{"compound": "O-vacancy–2H complex near the interface of a HfO2 overlayer on Ge(001)", "system": "0.4 Å from the upper (001) face of Ge, interface 1, into amorphous HfO2", "method": "DFT-HSE06", "remark": "one site in one model; the passivant doesn't stay bonded at the defect; not checked against measurements", "binding energy (positive if bound) relative to 2 separate atoms of interstitial H 1.4 Å into the amorphous HfO2 (Fermi level at the VBM of Ge) [eV]": -0.37, "binding energy (positive if bound) relative to 2 separate atoms of interstitial H 1.4 Å into the amorphous HfO2 (Fermi level at mid-gap of Ge) [eV]": -0.37}